Computed values

compound	space group	system	method	remark	result
bixbyite In2O3	Ia-3, cubic	substitutional nitrogen on the oxygen site (N_O), net spin moment: 0 μB for charge +5, 1 μB for charge +4	HISS	it has rearranged away from the named sites; an unsure charge correction; the same atoms are lower as another defect; such values missed their lab check	vertical emission energy for radiative capture of an electron by the defect in charge state +5 1.41 eV
wurtzite AlN	P6_3mc, hexagonal	complex formed by a vacant aluminum site and substitutional scandium on the aluminum site (Va_Al–Sc_Al), overall spin moment 2 μB when the defect charge is +1, 3 μB when it is 0, metastable arrangement when it is 0	HISS	the spin is unsure; may be a broken-symmetry spin state; the pair isn't bound at some charges; such values missed their lab check	vertical emission energy for radiative capture of an electron by the defect in charge state +1 4.41 eV; vertical excitation energy from the defect level to the CBM, initial charge state 0 5.81 eV; vertical emission energy for radiative capture of a hole by the defect in charge state 0 0.81 eV; vertical photoionization energy for hole emission from charge state +1 2.21 eV
polar orthorhombic HfO2	Pca2_1, orthorhombic	substitutional carbon on the oxygen site (C_O), 4-coordinate O site, mean O–Hf bond length 2.18 Å, spin-only moments 0 μB (charge +2) and 1 μB (charge +1), charge +1 in a higher-lying local minimum	r²SCAN	it has rearranged away from the named sites; such energies were too low in their lab check	vertical emission energy for radiative capture of an electron by the defect in charge state +2 0.26 eV; vertical excitation energy from the defect level to the CBM, initial charge state +1 2.38 eV; vertical emission energy for radiative capture of a hole by the defect in charge state +1 2.56 eV; vertical photoionization energy for hole emission from charge state +2 4.67 eV
monoclinic ZrO2	P21/c	Ir on Zr's site, net spin 2 μB at charge +1 and 1 μB at charge 0	HSE	the spin is unsure; the host also self-traps holes; such energies were too low in their lab check	vertical emission energy for radiative capture of a hole by the defect in charge state 0 0.92 eV; vertical photoionization energy for hole emission from charge state +1 2.61 eV